Calculated properties

compound; theory; remark; result
amorphous silicon strontium oxide (Sr/(Si+Sr) = 0.42); r²SCAN; a learned potential made the glass; form. energy -3.112 eV atom⁻¹
a-Se-As-Ge-Ga (27 at.% As, 25 at.% Ge and 18 at.% Ga, balance Se); r2SCAN with HSE06's shift; a learned potential made the glass; n at 1550 nm 3.951
a-Se-As-Si-Te (19 at.% As, 18 at.% Si and 18 at.% Te, balance Se); r2SCAN+rVV10; a learned potential made the glass; "density (d) 4.098 g cm⁻³; modulus of elasticity 15.4 GPa; average coordination number 2.57; average bond length d_avg 2.417 Å; energy of formation from the elements -0.176 eV atom⁻¹"
amorphous Hf94Ta6 oxide; r2SCAN with HSE06's shift; a learned potential made the glass; "calculated optical band gap Eg from the Tauc plot 5.25 eV; n at 633 nm 2.108"